First-principles data

formula	space group	system	functional	remark	result
Y2IrSi	C2	Pt substituting for Ir, 1 in 7	r2SCAN	-	energy of substitution -0.67 eV
triclinic K2MoO3S	P-1, no. 2	P replacing S (P_S), 1 in 4	AM05	-	total spin magnetic moment of the cell 1 μ_B; maximum local spin moment 0.649 μ_B
monoclinic IrAg2Zn5	C2/m, no. 12	neutral Zn on the Ag site (Zn_Ag), 32-atom cell, from the pure elements	vdW-DF-cx	doubtful: it includes the strain energy of another functional's geometry	defect formation energy 0.11 eV
tetragonal Rb2MgCl2Br2(100)	I4/mmm, no. 139	12.5 Å film	HSE06	-	valence band maximum below the vacuum level 6.54 eV
cubic Rh2CuAl(110)	Fm-3m, no. 225	4.2 Å film	r2SCAN+D3(BJ)	-	surface energy σ 2.54 J/m²
In8Sn	I4/mmm	-	r2SCAN	-	E_f 0.02 eV per atom
tetragonal MgTl2SiTe4(100)	I-42m, no. 121	12.5 Å film	HISS	-	E_vac − E_CBM 4.66 eV
tetragonal YRe4Si2(001)	P4_2/mnm, no. 136	8.2 Å film	HSE06	-	density of states within about 0.2 eV of the Fermi energy 0.427 states/eV per atom
tetragonal Al2GeSe(110)	I-42d, no. 122	8.1 Å film	LDA	-	E_vac − E_CBM 4.37 eV
tetragonal MgZr2Mo(110)	P4/mmm, no. 123	9.6 Å film	PET-MAD-S 1.6 (machine-learned potential)	-	surface energy σ 1.65 J/m²
MgGeP2	I-42d	Ag substituting for Mg, 1 in 10	MACE-MPA-0 (machine-learned potential)	-	energy of substitution 1.27 eV
trigonal La2PbCl2	P-3m1, no. 164	neutral Cl on the Pb site (Cl_Pb), 30-atom cell, from the pure elements	rVV10	-	defect formation energy -1.24 eV